MgO(100) with each replaced O exchanged for 2 F, 2.8 per nm², starting from the bare surface, recoil ejection of F from the surface, momentum imparted along the outward normal to F lying 2.01 Å below the uppermost atom and held to the surface by 4 F-Mg bonds, 1.41 nm² surface cell at 0 K by r2SCAN => ⟨d(F-Mg)⟩ to the surface before the kick 2.09 angstrom, pre-recoil Bader charge QB of the F that receives the kick -0.90 e, mean Bader charge ⟨q_Mg⟩ of its bonding partners before the recoil 1.69 e